Ag (metallic silver) (Fm3̄m), La_Ag at the (111) CTB / r2SCAN (VASP) / Bader charge on La at the site closest to the fault plane: 1.4 e / distance from La on the site closest to the fault plane to its nearest Ag neighbor: 3.018 Å / La off-site displacement (site nearest the fault plane): 0.00 Å / lanthanum Bader net charge away from the fault (bulk-like site): 1.4 e / minimum La–Ag distance far from the fault plane: 3.016 Å / distance of the La atom from its ideal site in the bulk-like region far from the fault: 0.00 Å
Nb (Im-3m), La migration by the vacancy mechanism, on Nb's site, paired with a vacancy of Nb / r2SCAN / lanthanum Bader net charge in the minimum-energy state: 0.47 e / magnetic moment of La in the lowest-energy state: 0 μB / ΔV_rel (ground state): 1.0 Å^3 / d_min(La-Nb) in the lowest-energy configuration: 2.83 Å
La on W's site in amorphous Ta40W35Si25, mean over sites / r2SCAN (remark: a learned potential made the glass) / La Bader charge: 0.65 e / atomic volume of La from Bader analysis: 18.8 Å^3 / local moment on the La atom: 0 μB / dNN of La: 2.63 Å
an extra La atom in densified amorphous SiO2, charge +2, mean over cells' lowest sites / r2SCAN (remark: the glass is a bond-switching model) / La Bader charge: 2.02 e / total magnetization: 1 μB